DFT results

InI in Cmcm, No. 63 / DFT-PBEsol / bulk modulus B_0: 21 GPa